Simulation summary

Crystal, Space group, Functional, Bulk modulus B [GPa]
HoMoC2, Pnma, r²SCAN, 211
palladous nitrate (Pd(NO3)2), P2_1/c, r2SCAN+rVV10, 33
Sc6Rh7Al16, Fm-3m, r2SCAN+rVV10, 141
Rh2Al9, P2_1/c, r²SCAN, 115
Ga2SeS5, P1, r2SCAN+rVV10, 21
LiCo2Ge, Fm-3m, r²SCAN, 131
BaAg5In, I-4m2, r²SCAN, 65
YThPd2, Amm2, r²SCAN, 97